At the PET-OMat-S (machine-learned potential) level, SnAu2Sb (R-3m) (+1.5% equibiaxial strain in (11-20), other strain components zero) (remark: without LO-TO splitting) shows a maximum zone-center phonon frequency (no LO-TO splitting) of 108 cm-1.